Calculated properties

Formula, Symmetry, System, Theory, Calculated band gap Eg [eV], observed
InSb, Fm-3m, on the lattice of InAs, LDA, 0.00, "unstrained InSb (zincblende, F-43m): band gap = 0.18 eV (298 K)"